- BaMnGe (P4/nmm), at 2 GPa: DFT-PBEsol relative volume variation -7.267 %
- MgMoAu₂ (P4/mmm, tetragonal), lattice fixed to that of MgMoIr₂: DFT (LDA) D(E) averaged from about 0.2 eV below to about 0.2 eV above EF 0.416 states/eV per atom, average electron speed at the Fermi level 5.834 10⁵ m/s